Computed values

[B3LYP-D4/C-PCM with no outer waters] [Co(SO4)2(H2O)4]- in aqueous media, octahedral, singlet, ligand bound by 2 sulfuryl O; ligand, in any protonation state: sulfate: Co–O_sulfuryl distance = 1.914 angstrom, length of the shortest Co–OH₂ bond = 1.924 angstrom, longest Co–O(aqua) distance = 1.929 angstrom